{"formula": "As dangling bond backed by one each of As, Ga and In, with a SH group added, near the interface of Al2O3 on As-terminated In0.5Ga0.5As(001)", "case": "in In0.5Ga0.5As, 1.3 Å from the lower As-terminated In0.5Ga0.5As(001)/Al2O3 interface (no. 2)", "xc": "HISS", "remark": "one site in one model; a metastable level in HSE06; a lower structure may be missing; the passivant also bonds to other atoms; the passivant doesn't stay bonded at the defect; the defect moves or rebonds away from this site; a nearby site is lower; a lower state of another sort isn't counted; its depth differs with its charge; the same calculation in HSE06 missed its lab check", "energy of the 0/-1 transition level relative to the valence-band edge of In0.5Ga0.5As [eV]": 0.76}